First-principles data

| Crystal | Symmetry | System | Functional | Remark | Result |
|---|---|---|---|---|---|
| α-Al2O3 | R-3c | Ge on Al's site next to a vacancy of Al, in its lowest form at each charge | r2SCAN | the supercell may bias an open shell's anisotropy; not checked against measurements | slope of the formation energy with tensile biaxial strain in the (001) plane (charge -1, Fermi level at the valence band top) -103 meV/%; slope of the formation energy with tensile strain under uniaxial stress along [100] (charge -1, Fermi level at the valence band top, minimum over orientations) -46 meV/%; slope of the formation energy with tensile strain under uniaxial stress along [100] (charge -1, Fermi level at the valence band top, maximum over orientations) -25 meV/% |
| polar orthorhombic hafnium oxide | Pca21, #29 | La_Hf-Ta_Hf pair, most stable geometry for each charge state | DD-r2SCAN | the supercell may bias an open shell's anisotropy; not checked against measurements | slope of the formation energy with tensile biaxial strain in the (001) plane (charge -3, Fermi level at the valence band top) -226 meV/%; slope of the formation energy with tensile strain under uniaxial stress along [100] (charge -3, Fermi level at the valence band top) -31 meV/% |
| alpha-quartz SiO2 | P3221 | C on O's site next to Hf on Si's site, in its lowest form at each charge | HSE06 | the pair may not be bound; the supercell may bias an open shell's anisotropy; not checked against measurements | slope of the formation energy with tensile biaxial strain in the (001) plane (charge 0) -128 meV/%; slope of the formation energy with tensile strain under uniaxial stress along [100] (charge 0, minimum over orientations) -107 meV/%; slope of the formation energy with tensile strain under uniaxial stress along [100] (charge 0, maximum over orientations) 12 meV/% |
| sinoite (disilicon dinitride oxide) | - | Al_Si-B_Si pair, most stable geometry for each charge state | r2SCAN | the supercell may bias an open shell's anisotropy; not checked against measurements | slope of the formation energy with tensile biaxial strain in the (001) plane (charge -1, Fermi level at the valence band top) 11 meV/%; slope of the formation energy with tensile strain under uniaxial stress along [100] (charge -1, Fermi level at the valence band top) -15 meV/% |
| quartz-type germanium dioxide | - | N_O-Y_Ge pair, most stable geometry for each charge state | HSE06 | the supercell may bias an open shell's anisotropy; not checked against measurements | slope of the formation energy with tensile biaxial strain in the (001) plane (charge 0) -99 meV/%; slope of the formation energy with tensile strain under uniaxial stress along [100] (charge 0, minimum over orientations) -75 meV/%; slope of the formation energy with tensile strain under uniaxial stress along [100] (charge 0, maximum over orientations) 32 meV/% |
| cubic Y2O3 | Ia-3 | F on O's site next to Si on Y's site, in its lowest form at each charge | HSE06 | the supercell may bias an open shell's anisotropy; not checked against measurements | slope of the formation energy with tensile biaxial strain in the (001) plane (charge -1, Fermi level at the valence band top, minimum over orientations) -98 meV/%; slope of the formation energy with tensile biaxial strain in the (001) plane (charge -1, Fermi level at the valence band top, maximum over orientations) -10 meV/%; slope of the formation energy with tensile strain under uniaxial stress along [110] (charge -1, Fermi level at the valence band top, minimum over orientations) -75 meV/%; slope of the formation energy with tensile strain under uniaxial stress along [110] (charge -1, Fermi level at the valence band top, maximum over orientations) 47 meV/% |
| bixbyite indium oxide | Ia-3, #206 | Al_In-W_In pair, most stable geometry for each charge state | HSE06 | not checked against measurements | slope of the formation energy with tensile biaxial strain in the (001) plane (charge +3, Fermi level at the valence band top, minimum over orientations) 91 meV/%; slope of the formation energy with tensile biaxial strain in the (001) plane (charge +3, Fermi level at the valence band top, maximum over orientations) 120 meV/%; slope of the formation energy with tensile strain under uniaxial stress along [110] (charge +3, Fermi level at the valence band top, minimum over orientations) 27 meV/%; slope of the formation energy with tensile strain under uniaxial stress along [110] (charge +3, Fermi level at the valence band top, maximum over orientations) 43 meV/% |
| β-gallium oxide | C2/m, #12 | Sn_Ga-Zn_Ga pair, most stable geometry for each charge state | HSEsol | the pair may not be bound; the supercell may bias an open shell's anisotropy; not checked against measurements | slope of the formation energy with tensile biaxial strain in the (001) plane (charge +2, Fermi level at the valence band top) -234 meV/%; slope of the formation energy with tensile strain under uniaxial stress along [100] (charge +2, Fermi level at the valence band top) -67 meV/% |
| rhombohedral LaAlO3 | R-3c | Hf on Al's site next to Sr on La's site, in its lowest form at each charge | HSE06 | rough, as the host's stress is far from linear; the supercell may bias an open shell's anisotropy; not checked against measurements | slope of the formation energy with tensile biaxial strain in the (001) plane (charge +2, Fermi level at the valence band top) -374 meV/%; slope of the formation energy with tensile strain under uniaxial stress along [100] (charge +2, Fermi level at the valence band top, minimum over orientations) -142 meV/%; slope of the formation energy with tensile strain under uniaxial stress along [100] (charge +2, Fermi level at the valence band top, maximum over orientations) -50 meV/% |
| monoclinic zirconia | - | Ti_Zr-V_O pair, most stable geometry for each charge state | r2SCAN | the supercell may bias an open shell's anisotropy; not checked against measurements | slope of the formation energy with tensile biaxial strain in the (001) plane (charge 0) 47 meV/%; slope of the formation energy with tensile strain under uniaxial stress along [100] (charge 0) 5 meV/% |